[r2SCAN meta-GGA] LiF2H (R-3m), O substituting for F, 1 in 16: substitution energy E_sub = 4.25 eV
[DFT (PBEsol)] C14 Laves phase ScTc2, Zr(Sc), substitution level 1/12: substitution energy E_sub = -0.12 eV
[DFT (PBEsol)] BiRh4Sb3Sr2 (C222), Sn(Sb) (5-fold site), substitution level 1/9: substitution energy E_sub = 0.27 eV
[r2SCAN meta-GGA] fergusonite lutetium tantalate (C2/c), S(O) (3-fold site), substitution level 1/16: substitution energy E_sub = 4.50 eV
[MACE-MPA-0 (machine-learned potential)] C3Nb3Zr (R3m), Hf(Zr), substitution level 1/4: substitution energy E_sub = -0.12 eV
[AM05] stannite Cu2GeHgS4, Mn(Cu), substitution level 1/8 (remark: doubtful: it includes the strain energy of another functional's geometry): substitution energy E_sub = 0.60 eV
[HSE06 hybrid DFT] Ge3Zr5 (P6_3/mcm), Ti(Zr) (15-fold site), substitution level 1/20: substitution energy E_sub = 0.72 eV
[PET-OMAD-S (machine-learned potential)] Pd3S (Cmcm), Br(S), substitution level 1/8: substitution energy E_sub = 1.75 eV